According to ωB97X-D3(BJ), the MoO₂F₂···H₂O₂ precursor complex on the gas-phase protolysis pathway to MoO₂(OOH)F + HF (singlet) has a length of the Mo–F bond that is cleaved in the reaction of 1.88 Å, a molybdenum-fluorine bond order from Mayer analysis for the bond that the reaction breaks of 0.76, a length of the H–O bond that is cleaved in the reaction of 0.97 Å, a hydrogen-oxygen bond order from Mayer analysis for the bond that the reaction breaks of 0.94, a Mo-O bond distance (bond that forms during the reaction) of 2.34 Å and a molybdenum-oxygen bond order from Mayer analysis for the bond that the reaction forms of 0.32.